Calculated properties

Calculations on CaMnPF (P4/nmm) with r2SCAN yield a formation energy from the elements of -2.2 eV/atom.
With r2SCANh, we obtain for CaHgHf2O6 (Pmn21) a formation energy from the elements of -3.0 eV/atom.
With PBE, we obtain for potassium nitrate (KNO$_3$) (I4cm) a formation energy from the elements of -1.0 eV/atom. Experimentally, KNO3 (Pnma) has a formation enthalpy of -492.5 kJ/mol (298 K).
Calculations on BaPbV2O6 (I4mm) with r2SCAN yield a formation energy from the elements of -2.5 eV/atom.
With r2SCAN+rVV10, we obtain for K$_2$AgPdBr$_6$ (P2$_1$/c) a formation energy from the elements of -1.0 eV/atom.
Calculations on molybdenum oxytrichloride (MoOCl$_3$) (P4$_2$nm) with r2SCAN+rVV10 yield a formation energy from the elements of -1.4 eV/atom. When MoOCl3 (phase not stated) is measured, the formation enthalpy is -623.08 kJ/mol.
With r2SCAN+rVV10, we obtain for Rb2CuInI6 (I4) a formation energy from the elements of -0.9 eV/atom.
With r2SCAN, we obtain for Na$_{14}$Mn$_2$O$_9$ (P-3) a formation energy from the elements of -1.5 eV/atom.
Calculations on Li$_6$NI$_2$Br (I4/m) with r2SCAN yield a formation energy from the elements of -1.1 eV/atom.
Calculations on Rb2Fe5O9 (P-3m1) with r2SCAN yield a formation energy from the elements of -1.7 eV/atom.
Calculations on Li2PbTiO4 (I-42m) with r2SCAN yield a formation energy from the elements of -2.4 eV/atom.
With r2SCAN+rVV10, we obtain for K$_3$BN$_2$ (I4/mmm) a formation energy from the elements of -0.5 eV/atom.
With r2SCAN+rVV10, we obtain for Rb$_2$Pt$_4$Pb$_3$ (Fmmm) a formation energy from the elements of 0.1 eV/atom.
With r2SCAN, we obtain for titania (TiO$_2$) (Cm) a formation energy from the elements of -3.2 eV/atom. In the lab, TiO2 (phase not stated) shows a formation enthalpy of -944.7 kJ/mol, or -3.264 eV/atom (298 K).
With r2SCAN, we obtain for Y4NiSn8 (Pmm2) a formation energy from the elements of -0.6 eV/atom.
Calculations on MgFeBeH$_6$ (R3) with r2SCAN yield a formation energy from the elements of -0.1 eV/atom.
Calculations on KTi4O8 (I4/m) with r2SCAN yield a formation energy from the elements of -3.2 eV/atom.
With r2SCAN+rVV10, we obtain for GeNF (Pca21) a formation energy from the elements of -1.2 eV/atom.
With r2SCAN+U+rVV10, we obtain for MnVO$_3$(SO$_4$) (P1) a formation energy from the elements of -1.9 eV/atom.
Calculations on TaPd$_2$ (Immm) with r2SCAN yield a formation energy from the elements of -0.5 eV/atom.
With r2SCAN, we obtain for Sc2Pt2Al (C2/m) a formation energy from the elements of -1.2 eV/atom.
With r2SCAN, we obtain for MgRuGa2 (Fm-3m) (no spin) a formation energy from the elements of -0.2 eV/atom.
With r2SCAN+U, we obtain for manganese monoxide (MnO) (Pmmn) a formation energy from the elements of -1.9 eV/atom. When MnO (manganosite, Fm-3m) is measured, the formation enthalpy is -92 kcal/mol (298 K).
With r2SCAN, we obtain for Rb$_2$SbCl$_6$ (C2/m) a formation energy from the elements of -1.6 eV/atom.